Computed values

- Sn₂AlAu₃ in Pm: r2SCAN resistivity times mean free path along worst axis 13.7 ×10⁻¹⁶ Ω m²
- Ir₂CoScB₂ in Cmmm: r2SCAN resistivity times mean free path along worst axis 32.9 ×10⁻¹⁶ Ω m²
- Y2Cu4GaAl3 in P-4m2: r2SCAN resistivity times mean free path along worst axis 15.5 ×10⁻¹⁶ Ω m²
- Co₆Ge₂C in P4/mmm: r2SCAN resistivity times mean free path along worst axis 16.4 ×10⁻¹⁶ Ω m², spin polarisation of current 39 %
- ZrTiSn in P4/nmm: r2SCAN resistivity times mean free path along worst axis 36.7 ×10⁻¹⁶ Ω m², spin polarisation of current -1 %
- Sn₃LaBa in Cmcm: r2SCAN resistivity times mean free path along worst axis 89.2 ×10⁻¹⁶ Ω m²
- Nb5V in C2/m: r2SCAN resistivity times mean free path along worst axis 12.2 ×10⁻¹⁶ Ω m²
- Sr2MgNi3As4 in P-4m2: r2SCAN resistivity times mean free path along worst axis 45.7 ×10⁻¹⁶ Ω m²
- Bi6AuO12 in R-3: r2SCAN resistivity times mean free path along worst axis 87.8 ×10⁻¹⁶ Ω m², spin polarisation of current -90 %
- Au₃Sc₄Ge in R3̄m: r2SCAN resistivity times mean free path along worst axis 18.8 ×10⁻¹⁶ Ω m²
- Ti2Ni9Al in P4/mmm: r2SCAN resistivity times mean free path along worst axis 34.4 ×10⁻¹⁶ Ω m², spin polarisation of current 0.0 %
- In₄Hf₃ in P4/mbm: r2SCAN resistivity times mean free path along worst axis 30.0 ×10⁻¹⁶ Ω m²
- Cu₃Pt₂Ni₃ in Pmmm: r2SCAN resistivity times mean free path along worst axis 10.3 ×10⁻¹⁶ Ω m², spin polarisation of current 55 %
- In₂HfSc in Cmmm: r2SCAN resistivity times mean free path along worst axis 22.2 ×10⁻¹⁶ Ω m²
- Ba4LuPt3O12 in C2/m: r2SCAN resistivity times mean free path along worst axis 167 ×10⁻¹⁶ Ω m², spin polarisation of current -89 %
- AuSr₅P in P2₁/m: r2SCAN resistivity times mean free path along worst axis 274 ×10⁻¹⁶ Ω m², spin polarisation of current 13 %
- InAgMg in I4mm: r2SCAN resistivity times mean free path along worst axis 44.0 ×10⁻¹⁶ Ω m²
- AlGa₂Hf₂ in Fdd2: r2SCAN resistivity times mean free path along worst axis 22.3 ×10⁻¹⁶ Ω m²
- Co8Pd in I4/mmm: r2SCAN resistivity times mean free path along worst axis 8.31 ×10⁻¹⁶ Ω m², spin polarisation of current 55 %
- In₂Zn₂Ag₅ in P1̄: r2SCAN resistivity times mean free path along worst axis 14.5 ×10⁻¹⁶ Ω m²
- La2Ir4Sn3Sb in P-4m2: r2SCAN resistivity times mean free path along worst axis 123 ×10⁻¹⁶ Ω m²
- SnY₈Ge₅ in I4̄: r2SCAN resistivity times mean free path along worst axis 462 ×10⁻¹⁶ Ω m²
- ZnSc₃O in C2/m: r2SCAN resistivity times mean free path along worst axis 65.3 ×10⁻¹⁶ Ω m²
- Cu₆ScY₂ in P6/mmm: r2SCAN resistivity times mean free path along worst axis 13.6 ×10⁻¹⁶ Ω m²